Simulation summary

r²SCAN predicts that an O atom (bonded to 3 In and 1 Ga; 2.60 Å from the defect) at interstitial H (charge +1; as a hydroxyl; nearest metals In at 2.6 Å, In at 2.6 Å, In at 2.8 Å, Ga at 2.8 Å and Ga at 3.0 Å) in non-crystalline In-Ga oxide of metal composition In:Ga = 2:1 (remark: not checked against measurements; a learned potential made the glass; without the cell's charged background, about 0.2 eV higher per unit of positive charge; with the core hole its sign may differ) has an initial-state ΔBE(O 1s) vs. the O mean in the defect-free film of 0.19 eV and an initial-state O 1s core-level binding energy shift relative to the same atom in the defect-free structure of 0.07 eV.